Calculated properties

We ran optB86b-vdW on a parallel bilayer of GaSe-type GaTe midway between AbbA BccB and AbbA CaaC stacking (sites lettered from the bottom, anions in capitals) (remark: not checked against measurements; sensitive to the choice of valence shells) and found that its energy difference ΔE from the AbbA BccB stacking order is 20.43 meV per unit cell and its interlayer spacing d (between the facing atomic planes) is 3.550 Å.
When a bilayer of GaSe-type In2SeTe (Te-In-In-Se from the bottom) on GaSe-type In2SeTe (Se-In-In-Te from the bottom) midway between AbbA BccB and AbbA CaaC stacking (sites lettered from the bottom, anions in capitals) is calculated with optB86b-vdW (remark: not checked against measurements; sensitive to the choice of valence shells), the energy difference ΔE from the AbbA BccB stacking order is 22.32 meV per unit cell and the interlayer spacing d (between the facing atomic planes) is 3.431 Å.